Calculated properties

Within r²SCAN+rVV10, Th3Ni3Bi4 [I-43d] is found to have a ρ of 12.23 g/cm³, an energy above the convex hull of competing phases of -137 meV atom⁻¹ and a cohesive energy of 5.14 eV atom⁻¹. CsPdPS4 [I4/mcm] was studied in r²SCAN+rVV10, where its ρ equals 2.99 g/cm³, its energy above the convex hull of competing phases equals 5 meV atom⁻¹ and its cohesive energy equals 3.75 eV atom⁻¹. Within r²SCAN+rVV10, SbH2AsO6 [P1] is found to have a ρ of 4.79 g/cm³, an energy above the convex hull of competing phases of 67 meV atom⁻¹ and a cohesive energy of 4.02 eV atom⁻¹. Zr6RhPd2 [I4/mcm] was studied in DFT-r2SCAN, where its ρ equals 7.96 g/cm³, its energy above the convex hull of competing phases equals 14 meV atom⁻¹, its cohesive energy equals 5.82 eV atom⁻¹ and its D(E_F) equals 1.13 per eV per atom. Within DFT-r2SCAN, Ta2Se3 [P21/m] is found to have a ρ of 9.78 g/cm³, an energy above the convex hull of competing phases of 19 meV atom⁻¹, a cohesive energy of 5.55 eV atom⁻¹ and a D(E_F) of 0.38 per eV per atom. In the lab, it shows a density of 10.04 g/cm³ (Mo2S3 type, X-ray density, X-ray diffraction). Hf3Ni2OsAl3 [P-62m] (spin-restricted) was studied in DFT-r2SCAN, where its ρ equals 10.67 g/cm³, its cohesive energy equals 5.91 eV atom⁻¹ and its D(E_F) equals 0.52 per eV per atom. Cs2Fe2WO7 [C2] was studied in DFT-PBE, where its ρ equals 4.36 g/cm³, its energy above the convex hull of competing phases equals 35 meV atom⁻¹ and its cohesive energy equals 5.26 eV atom⁻¹. LuYSnI2 [P2/m] was studied in DFT-r2SCAN, where its ρ equals 5.89 g/cm³, its energy above the convex hull of competing phases equals 9 meV atom⁻¹ and its cohesive energy equals 4.08 eV atom⁻¹. Within DFT-r2SCAN, ThMoPd6 [P63/mmc] is found to have a ρ of 11.94 g/cm³, a cohesive energy of 4.96 eV atom⁻¹ and a D(E_F) of 0.451 per eV per atom. Within DFT-r2SCAN, Cs2CuF4 [Cmce] is found to have a ρ of 4.93 g/cm³, an energy above the convex hull of competing phases of -39 meV atom⁻¹ and a cohesive energy of 3.80 eV atom⁻¹. Sr2CoO2Cl2 [I4/mmm] was studied in DFT-PBE, where its ρ equals 4.40 g/cm³, its energy above the convex hull of competing phases equals 90 meV atom⁻¹, its cohesive energy equals 4.55 eV atom⁻¹ and its D(E_F) equals 0.41 per eV per atom. Ni3Sb2S2 [C2/m] was studied in DFT-r2SCAN, where its ρ equals 6.61 g/cm³, its cohesive energy equals 3.90 eV atom⁻¹ and its D(E_F) equals 0.288 per eV per atom. Within DFT-r2SCAN, cadmium orthovanadate [C2/m] is found to have a ρ of 5.58 g/cm³ and a cohesive energy of 4.71 eV atom⁻¹. Within r²SCAN+rVV10, lithium aluminum ditelluride [P-4m2] is found to have a ρ of 4.10 g/cm³ and a cohesive energy of 3.40 eV atom⁻¹. lithium orthothiogermanate [P42/nmc] was studied in DFT-r2SCAN, where its ρ equals 2.13 g/cm³ and its cohesive energy equals 3.66 eV atom⁻¹. Experiment gives Li4GeS4 (orthorhombic, Pnma) a density of 2.255 g/cm³ (X-ray density). Within DFT-r2SCAN, ordered Rb0.5K0.5BaF3 [P21/m] is found to have a ρ of 4.18 g/cm³ and a cohesive energy of 4.72 eV atom⁻¹.